Calculated properties

CoCuPt₈ (Cmmm, No. 65) | PBEsol | D(E) averaged from about 0.2 eV below to about 0.2 eV above EF: 1.605 states/eV per atom | DOS spin polarization near EF: -17.78 % | maximum site-projected spin moment: 1.903 μ_B